Computed values

Co [Fm-3m], free-standing 3 nm thick (111) film, 15 atomic layers by RPBE on rescaled PBEsol geometries -> Fermi-level DOS per atom 1.18 states/(eV atom)
TaN (tantalum nitride) [P$\bar{6}$m2, No. 187], free-standing (11$\bar{2}$0) slab, 2.94 nm thick,, 20-layer slab by DFT-r2SCAN (remark: magnetic here, unlike the bulk, perhaps spuriously) -> Fermi-level DOS per atom 0.116 states/(eV atom)
TaAs (tantalum arsenide) [I4$_{1}$md, No. 109], freestanding nanowire (growth direction [100], diameter 1.86 nm), 54-atom Ta$_{27}$As$_{27}$ repeat unit by DFT-r2SCAN (remark: partly reconstructed from the ideal cut; magnetic here, unlike the bulk, perhaps spuriously) -> Fermi-level DOS per atom 0.356 states/(eV atom)
W (tungsten) [Im$\bar{3}$m, No. 229], Cu randomly substituted for W, defect-to-lattice-site ratio 6.0:100 by r²SCAN on PBEsol geometries -> Fermi-level DOS per atom 0.44 states/(eV atom)
Al$_{3}$Zr (zirconium trialuminide) [I4/mmm, No. 139], free-standing (110) slab, 0.71 nm thick,, D0₂₃, 5 atomic layers, symmetric Al termination by RPBE on rescaled r²SCAN geometries -> Fermi-level DOS per atom 0.550 states/(eV atom)
HfN (hafnium nitride) [Fm$\bar{3}$m, No. 225], Cu randomly substituted for Hf, defect-to-lattice-site ratio 12.0:100, corresponding to 24% of the hafnium positions by r²SCAN on PBEsol geometries (remark: the lattice partly rebuilt itself on relaxing; not fully relaxed) -> Fermi-level DOS per atom 0.14 states/(eV atom)
Ta [Im-3m], randomly placed Nb atoms on Ta sites, 25.0 per 100 lattice sites by r²SCAN on PBEsol geometries -> Fermi-level DOS per atom 1.2 states/(eV atom)
NbSi$_{2}$ (niobium disilicide) [P6$_{2}$22, No. 180], free-standing (10$\bar{1}$1) slab, 0.78 nm thick,, atomic layers: 20, termination: Si on both faces, as-cut spacing to next Si layer: 0.67 Å by PBEsol + non-self-consistent spin-orbit coupling on rescaled r²SCAN geometries (remark: partly reconstructed from the ideal cut) -> Fermi-level DOS per atom 0.289 states/(eV atom)
WC (tungsten carbide) [P$\bar{6}$m2, No. 187], free-standing (0001) slab, 1.28 nm thick,, 9 atomic layers, W-terminated on both sides, ordered F adlayer of 6.8 atoms/nm² on the top surface by DFT-r2SCAN -> DOS at E$_{F}$ per conductor atom 0.193 states/(eV atom)
Cu (copper) [Fm$\bar{3}$m, No. 225], free-standing (110) slab, 1.14 nm thick,, 9 atomic planes, ordered array of 5.5 H adatoms per nm² on the upper surface by DFT-r2SCAN -> DOS at E$_{F}$ per conductor atom 0.316 states/(eV atom)
Ir (iridium) [Fm$\bar{3}$m, No. 225], I randomly substituted for Ir, defect-to-lattice-site ratio 5.8:100 by LDA on PBEsol geometries -> Fermi-level DOS per atom 0.94 states/(eV atom)
a-Ru$_{50}$Nb$_{50}$, structure obtained by quenching the liquid by DFT-PBEsol (remark: a learned potential made the glass) -> g(E$_{F}$) 0.91 states/(eV atom)
TaSi$_{2}$ (tantalum disilicide) [P6$_{2}$22, No. 180], freestanding nanowire (growth direction [2$\bar{1}$$\bar{1}$0], diameter 1.18 nm), 36-atom Ta$_{12}$Si$_{24}$ repeat unit by RPBE on rescaled r²SCAN geometries (remark: partly reconstructed from the ideal cut) -> Fermi-level DOS per atom 0.499 states/(eV atom)
Al$_{3}$Sc (scandium trialuminide) [Pm$\bar{3}$m, No. 221], F atoms dispersed at random in the lattice interstices, defect-to-lattice-site ratio 12.0:100 by DFT-PBEsol (remark: the interstitials may not be on their most stable site; not fully relaxed) -> Fermi-level DOS per atom 0.37 states/(eV atom)
NiAl (nickel monoaluminide) [Pm$\bar{3}$m, No. 221], W randomly substituted for Al, defect-to-lattice-site ratio 6.1:100, corresponding to 12% of the aluminum positions by r²SCAN on PBEsol geometries -> Fermi-level DOS per atom 0.45 states/(eV atom)
Ta2N [P-3m1], free-standing 0.44 nm diameter [10-10] nanowire, 6 atoms per repeat, as Ta4N2 by PBEsol on rescaled r²SCAN geometries (remark: functionals differ widely on its moments) -> Fermi-level DOS per atom 1.02 states/(eV atom)